First-principles data

r²SCAN predicts that the (001) surface of HfMnSi (space group Pnma) (ending in Hf over Si) has a vertical relaxation of surface hafnium (negative towards the centre of the slab) of -0.15 Å.
r²SCAN predicts that a (0001)-oriented surface of calcium zinc nitride (CaZn2N2) (space group No. 164) (outermost layer Zn, subsurface N) has a vertical relaxation of surface zinc (negative towards the centre of the slab) of -0.06 Å.
r2SCAN+rVV10 gives the (100) surface of C2H12N6O6S2Zn (space group Fdd2) (ending in H over N (out of NO), 2 H (out of H3N), CNS (out of CNSO), O (out of CNSO), O, H, HN (out of H3N), O (out of NO), H, ZnH2 and NO) a vertical relaxation of surface hydrogen (negative towards the centre of the slab) of -1.42 Å.
r2SCAN+rVV10 gives the ditin trisulfide(1 0 -1) surface (space group No. 11) (outermost layer SnS, subsurface S) a vertical relaxation of surface tin (negative towards the centre of the slab) of -0.04 Å and a vertical relaxation of surface sulfur (negative towards the centre of the slab) of 0.10 Å.
r2SCAN+rVV10 gives the C24H28Nd2O26(1 1 0) surface (space group No. 2) (outermost layer O (out of 4 O), subsurface 3 H (out of CH4O), CHO (out of CH4O), 3 O (out of 4 O) and H) a vertical relaxation of surface oxygen (negative towards the centre of the slab) of -0.04 Å.
r²SCAN predicts that a (3 1 -1)-oriented surface of barium titanium oxide (Ba2Ti3O8) (space group No. 12) (outermost layer O, subsurface O and Ti) has a vertical relaxation of surface oxygen (negative towards the centre of the slab) of -0.06 Å.
r²SCAN gives a (0 0 1)-oriented surface of barium molybdenum oxide (Ba4Mo3O10) (space group No. 139) (outermost layer O, subsurface Ba) a vertical relaxation of surface oxygen (negative towards the centre of the slab) of 0.00 Å.
r²SCAN predicts that a (1 0 2)-oriented surface of hafnium copper silicide (HfCuSi2) (space group No. 129) (outermost layer CuSi, subsurface Hf) has a vertical relaxation of surface silicon (negative towards the centre of the slab) of -0.16 Å and a vertical relaxation of surface copper (negative towards the centre of the slab) of -0.03 Å.
r²SCAN gives the chalcopyrite CuBSe2(1 0 2) surface (space group No. 122) (outermost layer Se, subsurface Cu2B2Se2) a vertical relaxation of surface selenium (negative towards the centre of the slab) of 0.30 Å.
r2SCAN+rVV10 predicts that the vanadyl trifluoride(0 1 0) surface (space group No. 14) (outermost layer O, subsurface F and F) has a vertical relaxation of surface oxygen (negative towards the centre of the slab) of 0.07 Å.
r²SCAN predicts that the Li2SrGeS4(1 0 1) surface (space group No. 121) (outermost layer half a layer of Sr, subsurface S) has a vertical relaxation of surface strontium (negative towards the centre of the slab) of -0.49 Å.
r²SCAN predicts that the intermetallic LaCu2(10-11) surface (space group No. 191) (outermost layer Cu, subsurface La) has a vertical relaxation of surface copper (negative towards the centre of the slab) of -0.24 Å.